Simulation summary

## GaAl₅S₆ [#8]
PBEsol+D3(BJ) results
remark: doubtful: it includes the strain energy of another functional's geometry
energy of mixing ΔE_mix (reference states: GaS and AlS, both in space group C2/m): 3.542 meV/atom

## Ga₂AlS₃ [#8]
rev-vdW-DF2 results
energy of mixing ΔE_mix (reference states: GaS and AlS, both in space group C2/m): -11.27 meV/atom

## GaAl₂S₃ [#12]
PBEsol+D3(BJ) results
remark: doubtful: it includes the strain energy of another functional's geometry
energy of mixing ΔE_mix (reference states: GaS and AlS, both in space group C2/m): -1.744 meV/atom